Calculated properties

r2SCAN+rVV10 gives LaNpBr$_{6}$ (space group No. 174) a modulus of the Np atomic spin moment with SO coupling of 3.70 Bohr magnetons.